First-principles data

transition-state theory on HSE06-D3(BJ)//r2SCAN+rVV10 predicts that the reaction SnH4(g) → SnH3* + H* (dissociative adsorption) at the two atoms of one dimer (bare Ge and bare Ge) on adsorbate-free Si(001)-(2×1) (2.36 nm² supercell) (remark: r2SCAN+rVV10 missed its lab check on barriers) has a log10 of the rate in s⁻¹ per unoccupied site for gas-phase reactant at 1 Torr crossing the barrier at 800 °C of 4.5, a log10 of the rate in s⁻¹ per unoccupied site for gas-phase reactant at 1 Torr crossing the barrier at 1000 °C of 4.2, a log10 of the rate constant in s⁻¹ from the adsorbed state at 400 °C of 10.7, a log10 of the rate constant in s⁻¹ from the adsorbed state at 600 °C of 11.0, a log10 of the rate constant in s⁻¹ from the adsorbed state at 800 °C of 11.2 and a log10 of the rate constant in s⁻¹ from the adsorbed state at 1000 °C of 11.3.
transition-state theory on HSE06-D3(BJ)//r2SCAN+rVV10 with a ωB97M-V cluster correction gives the reaction SnCl4(g) + H* → SnCl3* + HCl(g) (exchange with a surface group; the two bonds swap partners) at a surface Si atom at a step's edge on H-passivated Si(001)-(2×1) with nonrebonded SB step edges (4.73 nm² supercell) (remark: not checked against measurements) a log10 of the rate in s⁻¹ per unoccupied site for gas-phase reactant at 1 Torr crossing the barrier at 400 °C of -9.2, a log10 of the rate in s⁻¹ per unoccupied site for gas-phase reactant at 1 Torr crossing the barrier at 600 °C of -6.5, a log10 of the rate in s⁻¹ per unoccupied site for gas-phase reactant at 1 Torr crossing the barrier at 800 °C of -4.8, a log10 of the rate in s⁻¹ per unoccupied site for gas-phase reactant at 1 Torr crossing the barrier at 1000 °C of -3.6, a log10 of the rate constant in s⁻¹ from the adsorbed state at 400 °C of -1.3 and a log10 of the rate constant in s⁻¹ from the adsorbed state at 600 °C of 2.1.
transition-state theory on RPBE//r2SCAN+rVV10 gives the reaction GaCl(g) + NH2* → NH(GaHCl)* (insertion in a surface bond) at a surface Ga atom on otherwise H-covered GaN(0001) (H on three top atoms in four, a neighbouring Ga bears H, 1.05 nm² cell) (remark: not checked against measurements; the surface rearranged as it relaxed) a log10 of the rate in s⁻¹ per unoccupied site for gas-phase reactant at 1 Torr crossing the barrier at 700 °C of -6.1, a log10 of the rate in s⁻¹ per unoccupied site for gas-phase reactant at 1 Torr crossing the barrier at 900 °C of -4.6, a log10 of the rate in s⁻¹ per unoccupied site for gas-phase reactant at 1 Torr crossing the barrier at 1100 °C of -3.5, a log10 of the rate constant in s⁻¹ from the adsorbed state at 700 °C of -0.9, a log10 of the rate constant in s⁻¹ from the adsorbed state at 900 °C of 1.5 and a log10 of the rate constant in s⁻¹ from the adsorbed state at 1100 °C of 3.2.
transition-state theory on HSE06-D3(BJ)//r2SCAN+rVV10 with a ωB97M-V cluster correction gives the etch step (*O)2SiF2 + CH3F(g) → (*O)SiF3 + *OCH3 (CH3F breaking the Si-O back bond; once the site has reacted with 1 HF) on amorphous SiO₂ surface with a coverage of 4.1 OH/nm² (central Si with r(Si–F) = 1.57, 1.58 Å and r(Si–O) = 1.60, 1.61 Å before reaction, scissile bond 1.61 Å, A_cell = 1.45 nm²) (remark: r2SCAN+rVV10 missed its lab check on barriers; one patch of a glass that a learned potential made; one site of one small amorphous model; the surface is metastable, as it has a lower form) a log10 of the forward rate per vacant site (s⁻¹) from the gas at a reactant partial pressure of 1 Torr and 25 °C of -34.1, a log10 of the forward rate per vacant site (s⁻¹) from the gas at a reactant partial pressure of 1 Torr and 250 °C of -18.7, a log10 of the forward rate per vacant site (s⁻¹) from the gas at a reactant partial pressure of 1 Torr and 600 °C of -10.3, a log10 of the rate constant in s⁻¹ for reaction from the adsorbed state at 25 °C of -29.4, a log10 of the rate constant in s⁻¹ for reaction from the adsorbed state at 250 °C of -11.9 and a log10 of the rate constant in s⁻¹ for reaction from the adsorbed state at 600 °C of -2.6.
transition-state theory on r2SCAN+rVV10 predicts that the etch step (*Ge)2(*GeH)GeH + HCl(g) → (*Ge)2GeHCl + *GeH2 (HCl breaking the Ge-Ge dimer bond) on Ge(100)-2×1 with the dangling bond of every dimer atom saturated by one H (cell area 1.28 nm²) (remark: this method missed its lab check on barriers; a lower path may exist) has a log10 of the forward rate per vacant site (s⁻¹) from the gas at a reactant partial pressure of 1 Torr and 25 °C of -16.5, a log10 of the forward rate per vacant site (s⁻¹) from the gas at a reactant partial pressure of 1 Torr and 250 °C of -8.0, a log10 of the forward rate per vacant site (s⁻¹) from the gas at a reactant partial pressure of 1 Torr and 600 °C of -3.3, a log10 of the rate constant in s⁻¹ for reaction from the adsorbed state at 25 °C of -10.1 and a log10 of the rate constant in s⁻¹ for reaction from the adsorbed state at 250 °C of -0.8.
transition-state theory on rev-vdW-DF2//r2SCAN+rVV10 predicts that the etch step *Al + *OH + HF(g) → *Al-F + H2O(g) (HF turning OH into H2O) on AlN(0001) with a mixed termination of 75% Al–OH and 25% Al–H₂O (1.00 nm² supercell) (remark: not checked against measurements; the polar slab has an unscreened field; the surface is metastable, as it has a lower form) has a base-10 logarithm of the forward rate per unoccupied site in s⁻¹, from the gas at 1 Torr, 250 °C of 3.5 and a base-10 logarithm of the forward rate per unoccupied site in s⁻¹, from the gas at 1 Torr, 600 °C of 2.7.
transition-state theory on rev-vdW-DF2//r2SCAN+rVV10 gives the reaction N2(g) → N2* (addition to dangling bonds; one N atom bonds to each site) at two neighbouring atoms of a step's edge (bare C and bare C) on stepped 4H-SiC(0001) surface with bilayer steps, H-terminated except at the reaction site (2.62 nm² supercell) (remark: r2SCAN+rVV10 missed its lab check on barriers; a spin crossing wasn't calculated; its electronic state is in doubt) a log10 of the rate in s⁻¹ per unoccupied site for gas-phase reactant at 1 Torr crossing the barrier at 1100 °C of 0.4, a log10 of the rate in s⁻¹ per unoccupied site for gas-phase reactant at 1 Torr crossing the barrier at 1350 °C of 1.0 and a log10 of the rate in s⁻¹ per unoccupied site for gas-phase reactant at 1 Torr crossing the barrier at 1600 °C of 1.4.
transition-state theory on ωB97M-V//r2SCAN+rVV10 predicts that the reaction N-Hf(NH2)2(NMe2)* + NH3 → N-Hf(NH2)3* + HNMe2 (co-reactant's ligand exchange; following N-H* + Hf(NMe2)4 → N-Hf(NMe2)3* + HNMe2 and then N-Hf(NMe2)3* + NH3 → N-Hf(NH2)(NMe2)2* + HNMe2 and then N-Hf(NH2)(NMe2)2* + NH3 → N-Hf(NH2)2(NMe2)* + HNMe2; the grafted Hf is bonded to one N, one NH and one NH2 of the surface) on β-Si₃N₄(0001) surface with 6.0 NH₂/nm² and 6.0 NH/nm² (1.50 nm² supercell) (remark: r2SCAN+rVV10 missed its lab check on barriers; the products lie above the transition state) has a log10 of the rate in s⁻¹ per unoccupied site for gas-phase reactant at 1 Torr crossing the barrier at 100 °C of -2.0, a log10 of the rate in s⁻¹ per unoccupied site for gas-phase reactant at 1 Torr crossing the barrier at 200 °C of -1.1, a log10 of the rate in s⁻¹ per unoccupied site for gas-phase reactant at 1 Torr crossing the barrier at 300 °C of -0.6, a log10 of the rate in s⁻¹ per unoccupied site for gas-phase reactant at 1 Torr crossing the barrier at 400 °C of -0.2, a log10 of the rate constant in s⁻¹ from the adsorbed state at 100 °C of 1.0 and a log10 of the rate constant in s⁻¹ from the adsorbed state at 200 °C of 3.6.
transition-state theory on rev-vdW-DF2//r2SCAN+rVV10 gives the reaction Al(CH3)3(g) → Al(CH3)2* + CH3* (dissociative adsorption; Al(CH3)2 goes to the P atom and CH3 to the In atom) at the two atoms of one dimer (bare In and bare P) on (2×4) mixed-dimer phase of the bare InP(001) surface (2.77 nm² supercell) (remark: r2SCAN+rVV10 missed its lab check on barriers) a log10 of the rate in s⁻¹ per unoccupied site for gas-phase reactant at 1 Torr crossing the barrier at 700 °C of 4.4.
transition-state theory on ωB97M-V//r2SCAN+rVV10 gives the ligand transfer F* + SiHCl(CH3)2 → Cl* + SiHF(CH3)2, which hands Cl to a top Zr atom (originally bonded to 6 F) on (1̄11) face of β-ZrF₄ (1.80 nm² supercell) (remark: r2SCAN+rVV10 missed its lab check on barriers; the barrier may be largely the molecule's release from another site) a base-10 logarithm of the forward rate per unoccupied site in s⁻¹, from the gas at 1 Torr, 150 °C of -4.5, a base-10 logarithm of the forward rate per unoccupied site in s⁻¹, from the gas at 1 Torr, 250 °C of -3.6, a base-10 logarithm of the forward rate per unoccupied site in s⁻¹, from the gas at 1 Torr, 350 °C of -2.9, a log10 of the rate constant (s⁻¹) from the adsorbed state at 150 °C of 0.2, a log10 of the rate constant (s⁻¹) from the adsorbed state at 250 °C of 2.5 and a log10 of the rate constant (s⁻¹) from the adsorbed state at 350 °C of 4.0.
transition-state theory on rev-vdW-DF2//r2SCAN+rVV10 gives the etch step ClF3(g) → ClF2 (near the surface, with no covalent bond to it) + F (on 1 S), where the ClF2 is held as an anion (ClF3 breaking its Cl-F bond) on monolayer MoS2 (1.40 nm² supercell) (remark: not checked against measurements) a base-10 logarithm of the forward rate per unoccupied site in s⁻¹, from the gas at 1 Torr, 25 °C of 4.6, a base-10 logarithm of the forward rate per unoccupied site in s⁻¹, from the gas at 1 Torr, 250 °C of 3.6, a base-10 logarithm of the forward rate per unoccupied site in s⁻¹, from the gas at 1 Torr, 600 °C of 3.2, a log10 of the rate constant (s⁻¹) from the adsorbed state at 25 °C of 9.6, a log10 of the rate constant (s⁻¹) from the adsorbed state at 250 °C of 10.9 and a log10 of the rate constant (s⁻¹) from the adsorbed state at 600 °C of 11.6.
transition-state theory on rev-vdW-DF2//r2SCAN+rVV10 gives the ligand transfer F* + BBr3 → Br* + BFBr2, which hands Br to a top Hf atom (originally bonded to 6 F) on HfF₄(100) slab (1.52 nm² supercell) (remark: r2SCAN+rVV10 missed its lab check on barriers; a lower path may exist) a base-10 logarithm of the forward rate per unoccupied site in s⁻¹, from the gas at 1 Torr, 150 °C of 1.1, a base-10 logarithm of the forward rate per unoccupied site in s⁻¹, from the gas at 1 Torr, 250 °C of 0.9, a base-10 logarithm of the forward rate per unoccupied site in s⁻¹, from the gas at 1 Torr, 350 °C of 0.9, a log10 of the rate constant (s⁻¹) from the adsorbed state at 150 °C of 10.5, a log10 of the rate constant (s⁻¹) from the adsorbed state at 250 °C of 11.0 and a log10 of the rate constant (s⁻¹) from the adsorbed state at 350 °C of 11.4.